Simulation summary

When Ba2PdCu3Ge4 in P-4m2, #115 is calculated with r2SCAN, the A_U is 0.47.